formula	case	theory	average DOS within approximately ±0.2 eV of the Fermi level [states/eV per atom]	avg. Fermi velocity v_F [10⁵ m/s]
MoPt2-type Pt2W	+3% equibiaxial strain in (001), other strain components zero	PBEsol+SOC	0.601	4.903